Simulation summary

crystal, space group, theory, remark, result
K2CuAuBr6, I4/mmm, DFT (PBEsol), doubtful: the result may have an error that comes from the set-up or the analysis, reflectivity at 589 nm 21.25 %
MoV2C, "Cmcm, No. 63", DFT (PBEsol), -, reflectivity at 589 nm 54.48 %; RI at 589 nm 3.693; imaginary part of the refractive index at 589 nm 3.229; RI at 193 nm 1.631; imaginary part of the refractive index at 193 nm 2.449